Calculated properties

PBEsol gives rhombohedral calcium hafnate [R3̄c, #167] a lowest optical phonon at the zone centre (negative if imaginary) of -123.4 cm⁻¹. PET-OMat-S (machine-learned potential) gives tetragonal SrPdAl₃ [I4mm, #107] (+2.25% shear strain between [001] and [110]) a lowest optical phonon at the zone centre (negative if imaginary) of 101.4 cm⁻¹.